DFT results

monoclinic hafnium oxide, Cu interstitial paired with a Si-on-Hf substitution, charge 0, spin 1/2, about C1 symmetry, nucleus: O with 1 Cu at 2.08 Å and 3 Hf at 2.11 to 2.17 Å, 2.08 Å from the atom with the most spin by r2SCAN on HSE06 geometries (remark: the sign means little, as η is near 1) => eQV_zz/h at the ¹⁷O nucleus -2.01 MHz
alpha-alumina in No. 167, interstitial O paired with a La-on-Al substitution, charge +1, spin 1/2, about C1 symmetry, nucleus: O with 4 Al at 1.86 to 2.02 Å, 2.34 Å from the atom with the most spin by r2SCAN on HSE06 geometries => eQV_zz/h at the ¹⁷O nucleus 1.57 MHz, atomic spin population (Voronoi partitioning) 0.107 electrons